{"formula": "cyclo[C(CHCH3)CHCH(O)CHCH](ads) + O(ads) → cyclo[C(CCH3)CHCH(O)CHCH](ads) + OH(ads) on Ru(10-11)", "xc": "harmonic transition-state theory on optB88-vdW//rev-vdW-DF2", "remark": "the same calculation in rev-vdW-DF2 missed its lab check on barriers; a lower path, on which other bonds change too, may exist", "log10 of the forward rate constant in s⁻¹ at 200 °C, per site at unit coverages": -1.3, "log10 of the forward rate constant in s⁻¹ at 300 °C, per site at unit coverages": 1.3, "log10 of the forward rate constant in s⁻¹ at 400 °C, per site at unit coverages": 3.0, "log₁₀(k_−1/s⁻¹), reverse step, per site with θ = 1 for each reacting adsorbate, T = 300 °C": 4.2}
{"formula": "RhCl(PF3)2(ads) → Rh(PF3)2(ads) + Cl(ads) on Rh(111) at a CH3 precoverage of 6.4 nm⁻²", "case": "surface cell area 1.57 nm²", "xc": "harmonic transition-state theory on r2SCAN+rVV10//rev-vdW-DF2", "remark": "the same calculation in rev-vdW-DF2 missed its lab check on clean surfaces' barriers; the saddle has no imaginary mode on a rigid slab; the slab's lower magnetic state isn't used; may be too fast, as any rise to the separated fragments isn't counted", "log10 k_fwd (s⁻¹) at 200 °C": 9.6, "log10 k_fwd (s⁻¹) at 300 °C": 10.1, "log10 k_fwd (s⁻¹) at 400 °C": 10.6, "log10 of the reactive sticking probability at 300 °C, assuming no blocking by the layer": 0.0}
{"formula": "the reaction AlHBr* → AlBr* + H* on Mo(110)", "xc": "harmonic transition-state theory on RPBE//rev-vdW-DF2", "remark": "a bond is so stretched that an adsorbate may be little more than its pieces", "log10 k_fwd (s⁻¹) at 200 °C": 13.0, "log10 k_fwd (s⁻¹) at 300 °C": 13.1, "log10 k_fwd (s⁻¹) at 400 °C": 13.1}
{"formula": "the reaction CH2C(CH2)N* → CH2CN* + CH2* on Ni/Si-terminated NiSi(111) precovered with 13.0 Si per nm²", "case": "1.16 nm² cell", "xc": "harmonic transition-state theory on rev-vdW-DF2", "remark": "this method missed its lab check on clean surfaces' barriers; the surface itself rearranges", "log10 k_fwd (s⁻¹) at 200 °C": -12.4, "log10 k_fwd (s⁻¹) at 300 °C": -8.0, "log10 k_fwd (s⁻¹) at 400 °C": -4.8, "log₁₀(k_−1/s⁻¹), reverse step, per site with θ = 1 for each reacting adsorbate, T = 300 °C": -7.4}
{"formula": "surface reaction AlI(ads) + H(ads) → Al(ads) + HI(ads) on Al-terminated Al3Ti(110)", "xc": "harmonic transition-state theory on optB88-vdW//rev-vdW-DF2", "remark": "the same calculation in rev-vdW-DF2 missed its lab check on barriers; only an estimate, as no saddle converged", "log10 of the forward rate constant in s⁻¹ at 200 °C, per site at unit coverages": -7.3, "log10 of the forward rate constant in s⁻¹ at 300 °C, per site at unit coverages": -3.7, "log10 of the forward rate constant in s⁻¹ at 400 °C, per site at unit coverages": -1.1, "log₁₀(k_−1/s⁻¹), reverse step, per site with θ = 1 for each reacting adsorbate, T = 300 °C": 9.0}
{"formula": "dissociation of adsorbed IrH(PF3)4 into adsorbed Ir(PF3)4 and H on Ir(111)", "xc": "harmonic transition-state theory on RPBE//rev-vdW-DF2", "remark": "no saddle, as the path falls straight to the products; further bonds break past the saddle; the reactant is unbound in this method, so this means little", "log10 k_fwd (s⁻¹) at 200 °C": 1.5, "log10 k_fwd (s⁻¹) at 300 °C": 3.3, "log10 k_fwd (s⁻¹) at 400 °C": 4.5}
{"formula": "O2(a) → 2 O(a) step on a Mo3Si(110) slab with Si termination", "xc": "harmonic transition-state theory on optB88-vdW//rev-vdW-DF2", "remark": "the same calculation in rev-vdW-DF2 missed its lab check on barriers; it probably has a faster way to split", "log10 k_fwd (s⁻¹) at 200 °C": 13.0, "log10 k_fwd (s⁻¹) at 300 °C": 13.1, "log10 k_fwd (s⁻¹) at 400 °C": 13.1, "log₁₀ of the surface reaction probability per collision from the gas phase at 300 °C": 0.0}
{"formula": "reaction Si2H6* → 2 SiH3* on Mo/Si-terminated tetragonal MoSi2(110)", "xc": "harmonic transition-state theory on RPBE//rev-vdW-DF2", "remark": "an adsorbate has partly split; it probably has a faster way to split", "log10 k_fwd (s⁻¹) at 200 °C": 7.8, "log10 k_fwd (s⁻¹) at 300 °C": 8.7, "log10 k_fwd (s⁻¹) at 400 °C": 9.2}
{"formula": "Ti(N(CH3)2)2Cl2* + AlH(CH3)2* → Ti(N(CH3)2)2Cl* + AlH(CH3)2Cl* on the Al-terminated γ-TiAl(110) surface", "xc": "harmonic transition-state theory on optB88-vdW//rev-vdW-DF2", "remark": "the same calculation in rev-vdW-DF2 missed its lab check on barriers; the saddle is only one stage's, and another may be higher; DFT didn't follow the whole path", "log10 of the forward rate constant in s⁻¹ at 200 °C, per site at unit coverages": 6.1, "log10 of the forward rate constant in s⁻¹ at 300 °C, per site at unit coverages": 7.5, "log10 of the forward rate constant in s⁻¹ at 400 °C, per site at unit coverages": 8.4}
{"formula": "the reaction Me-amd* → CH3NC(CH3)NCH2* + H* on Al/Co-terminated CoAl(110)", "case": "Me-amd: N,N'-dimethylacetamidinate", "xc": "harmonic transition-state theory on rev-vdW-DF2", "remark": "this method missed its lab check on barriers; the program warned about an electronic state", "log10 k_fwd (s⁻¹) at 200 °C": 9.1, "log10 k_fwd (s⁻¹) at 300 °C": 9.5, "log10 k_fwd (s⁻¹) at 400 °C": 9.8, "log₁₀(k_−1/s⁻¹), reverse step, per site with θ = 1 for each reacting adsorbate, T = 300 °C": 5.4}
{"formula": "reaction TiBr4* + Si* → TiBr3* + SiBr* on Si-terminated C54-TiSi2(111)", "xc": "harmonic transition-state theory on RPBE//rev-vdW-DF2", "remark": "the surface itself rearranges; the barrier may be too low, as DFT didn't follow the whole path", "log10 of the forward rate constant in s⁻¹ at 200 °C, per site at unit coverages": 10.1, "log10 of the forward rate constant in s⁻¹ at 300 °C, per site at unit coverages": 10.5, "log10 of the forward rate constant in s⁻¹ at 400 °C, per site at unit coverages": 10.8}
{"formula": "the reaction cyclo[CH(SiCl3)CHCHCHCH]* → (Cp)* + SiCl3* on Si-terminated NiSi2(111)", "xc": "harmonic transition-state theory on RPBE//rev-vdW-DF2", "log10 k_fwd (s⁻¹) at 200 °C": -2.9, "log10 k_fwd (s⁻¹) at 300 °C": 0.0, "log10 k_fwd (s⁻¹) at 400 °C": 2.1, "log₁₀(k_−1/s⁻¹), reverse step, per site with θ = 1 for each reacting adsorbate, T = 300 °C": -2.9, "log₁₀ of the surface reaction probability per collision from the gas phase at 300 °C": -18.0}
{"formula": "dissociation step MoO(NH3)(ad) → MoO(ad) + NH3(ad) on β-Mo2N(001) with mixed Mo/N termination", "xc": "harmonic transition-state theory on RPBE//rev-vdW-DF2", "log10 k_fwd (s⁻¹) at 200 °C": 1.0, "log10 k_fwd (s⁻¹) at 300 °C": 3.1, "log10 k_fwd (s⁻¹) at 400 °C": 4.6}
{"formula": "the reaction CH3CH2OH* → CH3CH2O* + H* on Cu(111)", "xc": "harmonic transition-state theory on rev-vdW-DF2", "remark": "this method missed its lab check on barriers", "log10 k_fwd (s⁻¹) at 200 °C": 2.8, "log10 k_fwd (s⁻¹) at 300 °C": 4.6, "log10 k_fwd (s⁻¹) at 400 °C": 5.8, "log₁₀(k_−1/s⁻¹), reverse step, per site with θ = 1 for each reacting adsorbate, T = 300 °C": 3.9, "log₁₀ of the surface reaction probability per collision from the gas phase at 300 °C": -7.5}
{"formula": "cleavage of the Al–CH3CH(CH2)CH3 bond in adsorbed Al(CH3CH(CH2)CH3)Cl2, yielding AlCl2* + CH3CH(CH2)CH3*, on Al/Rh-terminated RhAl(110)", "xc": "harmonic transition-state theory on r2SCAN+rVV10//rev-vdW-DF2", "remark": "the same calculation in rev-vdW-DF2 missed its lab check on barriers; an earlier saddle may be higher", "log10 k_fwd (s⁻¹) at 200 °C": 9.4, "log10 k_fwd (s⁻¹) at 300 °C": 9.9, "log10 k_fwd (s⁻¹) at 400 °C": 10.3, "log₁₀(k_−1/s⁻¹), reverse step, per site with θ = 1 for each reacting adsorbate, T = 300 °C": 10.4, "log₁₀ of the surface reaction probability per collision from the gas phase at 300 °C": 0.0}
{"formula": "loss of one Cl atom from adsorbed SiClF3 to the surface, forming SiF3* and Cl*, on Si-terminated CoSi2(111)", "xc": "harmonic transition-state theory on rev-vdW-DF2", "remark": "this method missed its lab check on barriers", "log10 k_fwd (s⁻¹) at 200 °C": 2.1, "log10 k_fwd (s⁻¹) at 300 °C": 3.8, "log10 k_fwd (s⁻¹) at 400 °C": 5.1, "log₁₀(k_−1/s⁻¹), reverse step, per site with θ = 1 for each reacting adsorbate, T = 300 °C": -2.3, "log₁₀ of the surface reaction probability per collision from the gas phase at 300 °C": -9.9}